{"formula": "Langmuir–Hinshelwood step AlI3* + Ti(N(CH3)2)2Cl2* → AlClI3* + Ti(N(CH3)2)2Cl* on the Al-terminated Al3Ti(110) facet", "xc": "harmonic transition-state theory on rev-vdW-DF2", "remark": "this method missed its lab check on barriers; a bond is so stretched that an adsorbate may be little more than its pieces; the program warned about an electronic state; only an estimate, as no saddle converged; further bonds break past the saddle", "log10 of the reverse reaction rate per site in s⁻¹ at unit coverages and 300 °C": 6.4}
{"formula": "the reaction SiI* → I* + Si* on Si-terminated hexagonal MoSi2(10-11)", "xc": "harmonic transition-state theory on rev-vdW-DF2", "remark": "this method missed its lab check on barriers; the surface itself rearranges; the barrier may be too low, as DFT didn't follow the whole path", "log10 of the reverse reaction rate per site in s⁻¹ at unit coverages and 300 °C": 6.5}
{"formula": "Rh(CH3C(CH2)CH3)(PF3)2* → Rh(PF3)2* + CH3C(CH2)CH3* on the Al/Rh-terminated RhAl(110) surface", "xc": "harmonic transition-state theory on RPBE//rev-vdW-DF2", "remark": "no saddle was found on the path", "log10 of the reverse reaction rate per site in s⁻¹ at unit coverages and 300 °C": 9.7}
{"formula": "the reaction PH2* → PH* + H* on Mo/N-terminated β-Mo2N(001)", "xc": "harmonic transition-state theory on r2SCAN+rVV10//rev-vdW-DF2", "remark": "the same calculation in rev-vdW-DF2 missed its lab check on barriers; the program warned about an electronic state; the saddle is mainly another motion than the bond's breaking", "log10 of the reverse reaction rate per site in s⁻¹ at unit coverages and 300 °C": 1.8}
{"formula": "the reaction hfac* + CH3CH2OH* → Hhfac* + CH3CH2O* on Cu(111)", "case": "Hhfac: hexafluoroacetylacetone (enol), hfac: hexafluoroacetylacetonate", "xc": "harmonic transition-state theory on rev-vdW-DF2", "remark": "this method missed its lab check on barriers", "log10 of the reverse reaction rate per site in s⁻¹ at unit coverages and 300 °C": 10.5}
{"formula": "reaction Cu(cyclo[CH2CH2CHCHCH2CHCHCH])(hfac)* → Cu(hfac)* + cyclo[CH2CH2CHCHCH2CHCHCH]* on Al-terminated θ-CuAl2(001)", "case": "hfac: hexafluoroacetylacetonate", "xc": "harmonic transition-state theory on optB88-vdW//rev-vdW-DF2", "remark": "the same calculation in rev-vdW-DF2 missed its lab check on barriers; the saddle has no imaginary mode on a rigid slab; further bonds break past the saddle", "log10 of the reverse reaction rate per site in s⁻¹ at unit coverages and 300 °C": -2.8}
{"formula": "formation of Co(TMEDA)Cl* and AlCl3* from Co(TMEDA)Cl2* and AlCl2* over Al/Co-terminated CoAl(110)", "case": "tmeda: tetramethylethylenediamine", "xc": "harmonic transition-state theory on rev-vdW-DF2", "remark": "this method missed its lab check on barriers; a lower minimum than the products' lies just after the saddle; only an estimate, as no saddle converged", "log10 of the reverse reaction rate per site in s⁻¹ at unit coverages and 300 °C": 8.4}
{"formula": "elementary step Ti(NH2)(HI)I3* → Ti(NH2)I3* + HI* on TiN(100) with mixed N/Ti termination", "xc": "harmonic transition-state theory on rev-vdW-DF2", "remark": "this method missed its lab check on barriers; the path may rise further; only an estimate, as no saddle converged", "log10 of the reverse reaction rate per site in s⁻¹ at unit coverages and 300 °C": 1.5}
{"formula": "the reaction Rh(C2H4)2(acac)* → Rh(C2H4)2* + acac* on Rh(211)", "case": "acac: acetylacetonate", "xc": "harmonic transition-state theory on rev-vdW-DF2", "remark": "this method missed its lab check on barriers; a pose with a barely broken bond is lower", "log10 of the reverse reaction rate per site in s⁻¹ at unit coverages and 300 °C": -3.8}
{"formula": "Si(CH3)3(OC(CH3)(CHC(CH3)(O)))* → acac* + Si(CH3)3* on Ir(111)", "case": "acac: acetylacetonate", "xc": "harmonic transition-state theory on RPBE//rev-vdW-DF2", "log10 of the reverse reaction rate per site in s⁻¹ at unit coverages and 300 °C": -0.7, "log10 of the reactive sticking probability at 300 °C": -23.0}
{"formula": "the reaction RhF6* + Si* → RhF5* + SiF* on Si-terminated MnP-type RhSi(011) (axes b < a < c)", "xc": "harmonic transition-state theory on RPBE//rev-vdW-DF2", "remark": "the path may rise further; only an estimate, as no saddle converged", "log10 of the reverse reaction rate per site in s⁻¹ at unit coverages and 300 °C": -6.6}
{"formula": "decomposition of surface-bound Si3H8 to surface-bound SiH3SiH2 and SiH3 on silicon-terminated CoSi2(111)", "xc": "harmonic transition-state theory on optB88-vdW//rev-vdW-DF2", "remark": "the same calculation in rev-vdW-DF2 missed its lab check on barriers; a bond is so stretched that an adsorbate may be little more than its pieces", "log10 of the reverse reaction rate per site in s⁻¹ at unit coverages and 300 °C": -6.7}
{"formula": "the reaction SiH2I2* → SiH2I* + I* on Si-terminated IrSi(011) (axes b < a < c)", "xc": "harmonic transition-state theory on RPBE//rev-vdW-DF2", "remark": "it probably has a faster way to split; the saddle is mainly another motion than the bond's breaking; further bonds break past the saddle", "log10 of the reverse reaction rate per site in s⁻¹ at unit coverages and 300 °C": -4.6, "log10 of the reactive sticking probability at 300 °C": -8.0}
{"formula": "SiBr3I* → SiBr2I* + Br* on the Si-terminated tetragonal WSi2(112) surface", "xc": "harmonic transition-state theory on RPBE//rev-vdW-DF2", "remark": "the barrier may be far too high, as the path may not begin at the reactant's lowest pose; the saddle is mainly another motion than the bond's breaking", "log10 of the reverse reaction rate per site in s⁻¹ at unit coverages and 300 °C": -3.7, "log10 of the reactive sticking probability at 300 °C": -9.4}
{"formula": "the reaction Al(C2H5)2(acac)* → Al(C2H5)2* + acac* on Al/Ir-terminated IrAl(110)", "case": "acac: acetylacetonate", "xc": "harmonic transition-state theory on RPBE//rev-vdW-DF2", "remark": "the barrier may be far too high, as the path may not begin at the reactant's lowest pose", "log10 of the reverse reaction rate per site in s⁻¹ at unit coverages and 300 °C": 9.7, "log10 of the reactive sticking probability at 300 °C": -18.0}
{"formula": "the reaction cyclo[CH(SiCl3)CHCHCHCH]* → (Cp)* + SiCl3* on Si-terminated C54-TiSi2(111)", "xc": "harmonic transition-state theory on RPBE//rev-vdW-DF2", "remark": "the surface itself rearranges; a lower path, on which other bonds change too, may exist", "log10 of the reverse reaction rate per site in s⁻¹ at unit coverages and 300 °C": -4.3}
{"formula": "scission of surface-bound SiH(CH3)2 into surface-bound SiHCH3 and CH3 on Ru(0001)", "xc": "harmonic transition-state theory on r2SCAN+rVV10//rev-vdW-DF2", "remark": "the same calculation in rev-vdW-DF2 missed its lab check on barriers; a bond is so stretched that an adsorbate may be little more than its pieces", "log10 of the reverse reaction rate per site in s⁻¹ at unit coverages and 300 °C": 4.0}
{"formula": "dissociation of adsorbed SiH3OC(CH3)(CHC(CH3)(O)) into adsorbed SiH2OC(CH3)(CHC(CH3)(O)) and an adsorbed H atom on the Si-terminated (111) surface of NiSi2", "xc": "harmonic transition-state theory on optB88-vdW//rev-vdW-DF2", "remark": "the same calculation in rev-vdW-DF2 missed its lab check on barriers", "log10 of the reverse reaction rate per site in s⁻¹ at unit coverages and 300 °C": 1.0, "log10 of the reactive sticking probability at 300 °C": 0.0}
{"formula": "AlI* → Al* + I* on Al-terminated Al3Ta(110)", "xc": "harmonic transition-state theory on optB88-vdW//rev-vdW-DF2", "remark": "the same calculation in rev-vdW-DF2 missed its lab check on barriers; the saddle has no imaginary mode on a rigid slab", "log10 of the reverse reaction rate per site in s⁻¹ at unit coverages and 300 °C": 8.4, "log10 of the reactive sticking probability at 300 °C": 0.0}
{"formula": "reaction OH* → H* + O* on Co/Si-terminated CoSi(100) precovered with 15.4 Si per nm²", "case": "slab area 1.17 × 10⁻¹⁴ cm² per cell", "xc": "harmonic transition-state theory on r2SCAN+rVV10//rev-vdW-DF2", "remark": "the same calculation in rev-vdW-DF2 missed its lab check on clean surfaces' barriers; the surface itself rearranges; the layer rearranges into a higher form than its reference, and a lower one may exist; the barrier may be too high, as the path starts above the reactants' lowest state; the slab's lower magnetic state isn't used", "log10 of the reverse reaction rate per site in s⁻¹ at unit coverages and 300 °C": -1.8}
{"formula": "Al(N(CH3)2)3(ad) + TiI4(ad) → Al(N(CH3)2)3I(ad) + TiI3(ad) on γ-TiAl(110) (Al-terminated)", "xc": "harmonic transition-state theory on optB88-vdW//rev-vdW-DF2", "remark": "the same calculation in rev-vdW-DF2 missed its lab check on barriers; the program warned about an electronic state; close to its periodic image, so may depend on the cell's size", "log10 of the reverse reaction rate per site in s⁻¹ at unit coverages and 300 °C": 3.9}
{"formula": "the reaction HCOOH* → HCO* + OH* on Mo(110) precovered with 2.7 CH2CHCH2 per nm²", "case": "1.12 nm² cell", "xc": "harmonic transition-state theory on optB88-vdW//rev-vdW-DF2", "remark": "the same calculation in rev-vdW-DF2 missed its lab check on clean surfaces' barriers; may be too fast, as any rise to the separated fragments isn't counted", "log10 of the reverse reaction rate per site in s⁻¹ at unit coverages and 300 °C": -2.7}
{"formula": "Ni–NO bond cleavage in adsorbed Ni(NO), giving Ni* + NO*, on Ni(111)", "xc": "harmonic transition-state theory on RPBE//rev-vdW-DF2", "log10 of the reverse reaction rate per site in s⁻¹ at unit coverages and 300 °C": 10.2}
{"formula": "the reaction CHOH* → COH* + H* on Si-terminated PtSi(011) (axes b < a < c)", "xc": "harmonic transition-state theory on RPBE//rev-vdW-DF2", "remark": "the surface itself rearranges", "log10 of the reverse reaction rate per site in s⁻¹ at unit coverages and 300 °C": 2.6}